First-principles data

a-InGaZnO<sub>4</sub> (cooling rate 270 K/ps), In atom (neighbours O at 2.07, 2.16, 2.18, 2.33 and 2.34 Å; H at 1.88 Å; nearest metal Ga at 2.96 Å; 1.88 Å from the defect) at an O vacancy holding one H (charge 0; as H on metal; the missing O was bonded to 2 In and 1 Ga; nearest metals In at 2.0 Å, In at 2.1 Å, Ga at 2.2 Å, Ga at 3.4 Å and In at 3.5 Å) by HSE06 on r²SCAN geometries (remark: a learned potential made the glass; the structure isn't a minimum in HSE06; this form is never the stable one in HSE06) => N<sub>s</sub>↑ − N<sub>s</sub>↓ in the atom's PAW sphere 0.031 electrons, on-site p spin magnetisation within the PAW radius 0.036 electrons, atomic d spin population ρ<sub>d</sub> within the PAW radius 0.010 electrons